Simulation summary

[r2SCAN] trigonal Ga2Rh2MgLa (space group P-3m1, No. 164): mean Bader charge (La) = 1.54 e, mean Bader charge (Mg) = 1.59 e, mean Bader charge (Rh) = -1.38 e, mean Bader charge (Ga) = -0.18 e
[r2SCAN] orthorhombic SnRu2P (space group Pmmn, No. 59): mean Bader charge (Ru) = -0.18 e, mean Bader charge (Sn) = 0.47 e, mean Bader charge (P) = -0.11 e
[r2SCAN] cubic Cu6YO8Cl (space group Fm-3m, No. 225): mean Bader charge (Y) = 2.26 e, mean Bader charge (Cu) = 1.21 e, mean Bader charge (Cl) = -0.77 e, mean Bader charge (O) = -1.10 e
[r2SCAN] orthorhombic Pd2HfMg2 (space group Cmmm, No. 65): mean Bader charge (Mg) = 1.09 e, mean Bader charge (Hf) = 1.71 e, mean Bader charge (Pd) = -1.95 e
[r2SCAN+rVV10] Sr2NI (space group P63/mmc): mean Bader charge (Sr) = 1.42 e, mean Bader charge (N) = -2.01 e, mean Bader charge (I) = -0.82 e
[r2SCAN+rVV10] tetragonal Ag2Cs2Br5 (space group P4/mmm, No. 123): mean Bader charge (Cs) = 0.85 e, mean Bader charge (Ag) = 0.58 e, mean Bader charge (Br) = -0.57 e
[r2SCAN+rVV10] Tl5AsTe (space group P21/m): mean Bader charge (Tl) = 0.29 e, mean Bader charge (As) = -0.75 e, mean Bader charge (Te) = -0.70 e
[r2SCAN] TlPHS3 (space group C2/m): mean Bader charge (Tl) = 0.71 e, mean Bader charge (P) = 1.39 e, mean Bader charge (H) = 0.25 e, mean Bader charge (S) = -0.78 e
[r2SCAN] tetragonal AlAu4Sc5 (space group P4/mmm, No. 123): mean Bader charge (Sc) = 1.59 e, mean Bader charge (Au) = -1.70 e, mean Bader charge (Al) = -1.16 e
[r2SCAN+rVV10] tetragonal Bi8Pt3Ca4 (space group P-4m2, No. 115): mean Bader charge (Ca) = 1.39 e, mean Bader charge (Pt) = -1.09 e, mean Bader charge (Bi) = -0.28 e
[r2SCAN] orthorhombic Ag2Se (space group Cmcm, No. 63): mean Bader charge (Ag) = 0.28 e, mean Bader charge (Se) = -0.55 e
[r2SCAN] orthorhombic Pd5Mg2P (space group Pbam, No. 55): mean Bader charge (Mg) = 1.61 e, mean Bader charge (Pd) = -0.61 e, mean Bader charge (P) = -0.17 e
[r2SCAN] tetragonal In3Zn4AgBa2 (space group P-4m2, No. 115): mean Bader charge (Ba) = 1.24 e, mean Bader charge (Ag) = -0.44 e, mean Bader charge (Zn) = -0.25 e, mean Bader charge (In) = -0.35 e
[r2SCAN] tetragonal PtLa2O2 (space group I4/mmm, No. 139): mean Bader charge (La) = 1.98 e, mean Bader charge (Pt) = -1.31 e, mean Bader charge (O) = -1.33 e
[r2SCAN] perovskite-type Rh3EuB: mean Bader charge (Eu) = 1.40 e, mean Bader charge (Rh) = -0.43 e, mean Bader charge (B) = -0.10 e
[r2SCAN] tetragonal Co4TiGe6 (space group I-42m, No. 121): mean Bader charge (Ti) = 1.43 e, mean Bader charge (Co) = -0.40 e, mean Bader charge (Ge) = 0.03 e